DFT results

orthorhombic FePd2Cu5 intermetallic [Pbam, no. 55] | r²SCAN | Fe 3d partial density of states at the Fermi level per eV per Fe atom: 1.33 | Pd 4d partial density of states at the Fermi level per eV per Pd atom: 0.19 | Cu 3d partial density of states at the Fermi level per eV per Cu atom: 0.12